Q: What does TASK give for a V_O+NH defect near the interface of a-Al2O3 on β-Ga2O3(-201) (distance from interface 1 into the amorphous Al2O3: 1.1 Å) (remark: one site in one model; shallow levels aren't counted; the passivant doesn't stay bonded at the defect; includes a wider rearrangement of the stack; a charge that is stable in HSE06 wasn't tried in r2SCAN)?
A: The lowest-formation-energy charge state, E_F at VBM of β-Ga2O3 is 3 e and the thermodynamically stable charge state with Fermi level at the conduction band edge of β-Ga2O3 is 0.00 e.